Calculated properties

compound, symmetry, system, theory, calculated E_gap [eV]
PtGaAl4, I41/amd, "(110) surface, 4.2 Å thick film", hybrid DFT (HSE06), 0.00